Q: What does collision-limit rate theory on ωB97M-V//ωB97X-D3(BJ) give for the protonolysis reaction TiH3Br(g) + H2(g) → TiH4(g) + HBr(g) (remark: this method missed its lab check on rates; no saddle was found, and the real rate may be far lower)?
A: The log10 k_∞ at 100 °C (upper limit, k_∞ in cm³ molecule⁻¹ s⁻¹) is -36.0, the log10 k_∞ at 200 °C (upper limit, k_∞ in cm³ molecule⁻¹ s⁻¹) is -30.3, the log10 k_∞ at 300 °C (upper limit, k_∞ in cm³ molecule⁻¹ s⁻¹) is -26.5 and the log10 k_∞ at 400 °C (upper limit, k_∞ in cm³ molecule⁻¹ s⁻¹) is -23.9.

Task: estimate the collision-limit rate theory on r2SCAN-D4//ωB97X-D3(BJ) result for Sc(C2H5)2Br + Zn(C2H5)2 → Sc(C2H5)3 + Zn(C2H5)Br (gas-phase ligand exchange) (remark: not checked against measurements; no saddle was found, and the real rate may be far lower).
Answer: log10 k_∞ at 100 °C (upper limit, k_∞ in cm³ molecule⁻¹ s⁻¹) -19.2, log10 k_∞ at 200 °C (upper limit, k_∞ in cm³ molecule⁻¹ s⁻¹) -17.1, log10 k_∞ at 300 °C (upper limit, k_∞ in cm³ molecule⁻¹ s⁻¹) -15.6 and log10 k_∞ at 400 °C (upper limit, k_∞ in cm³ molecule⁻¹ s⁻¹) -14.6

Task: estimate the collision theory for hard spheres 5 Å across result for the gas-phase reaction Sc(N(CH3)2)3 + O → Sc(CH3NCH2)(N(CH3)2)2 + OH (remark: not checked against measurements; no saddle was found, and the real rate may be far lower; one step's saddle wasn't found in DFT; the pair may be trapped as a complex).
Answer: log10 k_∞ at 100 °C (upper limit, k_∞ in cm³ molecule⁻¹ s⁻¹) -9.2, log10 k_∞ at 200 °C (upper limit, k_∞ in cm³ molecule⁻¹ s⁻¹) -9.2, log10 k_∞ at 300 °C (upper limit, k_∞ in cm³ molecule⁻¹ s⁻¹) -9.1 and log10 k_∞ at 400 °C (upper limit, k_∞ in cm³ molecule⁻¹ s⁻¹) -9.1

Q: What does collision-limit rate theory on PBE0-D3(BJ)//ωB97X-D3(BJ) give for the protonolysis reaction SiH2I2(g) + HN(CH3)2(g) → SiH2IN(CH3)2(g) + HI(g) (remark: the same calculation in ωB97M-V missed its lab check on rates; no saddle was found, and the real rate may be far lower)?
A: The log10 k_∞ at 100 °C (upper limit, k_∞ in cm³ molecule⁻¹ s⁻¹) is -12.1, the log10 k_∞ at 200 °C (upper limit, k_∞ in cm³ molecule⁻¹ s⁻¹) is -11.8, the log10 k_∞ at 300 °C (upper limit, k_∞ in cm³ molecule⁻¹ s⁻¹) is -11.6 and the log10 k_∞ at 400 °C (upper limit, k_∞ in cm³ molecule⁻¹ s⁻¹) is -11.4.

Task: estimate the collision-limit rate theory on ωB97M-V//ωB97X-D3(BJ) result for HfH3Cl + SiH4 → HfH4 + SiH3Cl (gas-phase ligand exchange) (remark: not checked against measurements; no saddle was found, and the real rate may be far lower).
Answer: log10 k_∞ at 100 °C (upper limit, k_∞ in cm³ molecule⁻¹ s⁻¹) -28.5, log10 k_∞ at 200 °C (upper limit, k_∞ in cm³ molecule⁻¹ s⁻¹) -24.5, log10 k_∞ at 300 °C (upper limit, k_∞ in cm³ molecule⁻¹ s⁻¹) -21.8 and log10 k_∞ at 400 °C (upper limit, k_∞ in cm³ molecule⁻¹ s⁻¹) -20.0

Q: What does collision-limit rate theory on PW6B95-D3(BJ)//ωB97X-D3(BJ) give for the protonolysis reaction RhCl(PF3)2(g) + H2O2(g) → Rh(OOH)(PF3)2(g) + HCl(g) (remark: the same calculation in ωB97M-V missed its lab check on rates; no saddle was found, and the real rate may be far lower)?
A: The log10 k_∞ at 100 °C (upper limit, k_∞ in cm³ molecule⁻¹ s⁻¹) is -14.4, the log10 k_∞ at 200 °C (upper limit, k_∞ in cm³ molecule⁻¹ s⁻¹) is -13.6, the log10 k_∞ at 300 °C (upper limit, k_∞ in cm³ molecule⁻¹ s⁻¹) is -13.0 and the log10 k_∞ at 400 °C (upper limit, k_∞ in cm³ molecule⁻¹ s⁻¹) is -12.6.

Q: What does collision-limit rate theory on PW6B95-D3(BJ)//ωB97X-D3(BJ) give for RhCl3 + CH3CH(CH3)OH → Rh(CH3CH(CH3)O)Cl2 + HCl (protonolysis, gas phase) (remark: the same calculation in ωB97M-V missed its lab check on rates; no saddle was found, and the real rate may be far lower; a ground state's spin is unsure)?
A: The log10 k_∞ at 100 °C (upper limit, k_∞ in cm³ molecule⁻¹ s⁻¹) is -12.2, the log10 k_∞ at 200 °C (upper limit, k_∞ in cm³ molecule⁻¹ s⁻¹) is -12.0, the log10 k_∞ at 300 °C (upper limit, k_∞ in cm³ molecule⁻¹ s⁻¹) is -11.9 and the log10 k_∞ at 400 °C (upper limit, k_∞ in cm³ molecule⁻¹ s⁻¹) is -11.7.

Q: What does collision-limit rate theory on PW6B95-D3(BJ)//ωB97X-D3(BJ) give for the protonolysis reaction NiCl2(g) + CH3SH(g) → Ni(CH3S)Cl(g) + HCl(g) (remark: the same calculation in ωB97M-V missed its lab check on rates; no saddle was found, and the real rate may be far lower)?
A: The log10 k_∞ at 100 °C (upper limit, k_∞ in cm³ molecule⁻¹ s⁻¹) is -13.4, the log10 k_∞ at 200 °C (upper limit, k_∞ in cm³ molecule⁻¹ s⁻¹) is -12.4, the log10 k_∞ at 300 °C (upper limit, k_∞ in cm³ molecule⁻¹ s⁻¹) is -11.8 and the log10 k_∞ at 400 °C (upper limit, k_∞ in cm³ molecule⁻¹ s⁻¹) is -11.4.